Calculated properties

r²SCAN+D3(BJ) predicts that an isolated sheet of Bi$_2$S$_3$ (bismuth(III) sulfide) (parallel bilayer, S-on-Bi stacking) has an ionization energy of 6.31 eV.
HSE06 hybrid DFT gives an isolated sheet of GeBi$_2$SeTe$_3$ (remark: doubtful) an ionization energy of 4.83 eV.
r2SCAN meta-GGA predicts that a sheet of Zn2PBr (two layers, turned 180°, Br over Zn) has an ionization energy of 4.26 eV.
PBEsol+D3(BJ) gives an isolated sheet of BiSbSe$_2$Te an ionization energy of 5.50 eV.
r2SCAN meta-GGA gives an isolated sheet of ScSbSe$_2$Te (remark: doubtful) an ionization energy of 4.76 eV.
rev-vdW-DF2 gives an isolated sheet of WO$_2$ (tungsten dioxide) (parallel-stacked bilayer with O in the hollow position) an ionization energy of 6.48 eV.
PBE+D4 gives an isolated sheet of ordered In$_{0.5}$Ga$_{0.5}$Se$_{0.5}$Te$_{0.5}$ (180°-twisted bilayer with Se in the hollow position) (remark: doubtful) an ionization energy of 4.76 eV.
DFT-LDA predicts that an isolated sheet of InSe (indium monoselenide) (parallel-stacked bilayer, Se on top of Se) has an ionization energy of 5.84 eV.